Simulation summary

[r2SCAN ΔSCF on r2SCAN+rVV10 geometries] clean anatase TiO2(101), surface Ti atom (bonded to 5 O, and to O of the adsorbate; 0.7 Å below the adsorbate-free surface's top heavy atom) beside intact adsorbed EtOH, coverage 0.86 per nm² (remark: its calibration, in a metal, may not carry over; less sure for a transition metal in a compound): core-level Ti 2p3/2 binding energy (from the vacuum level of the adsorbate-free surface, calibrated to one measured line) = 463.44 eV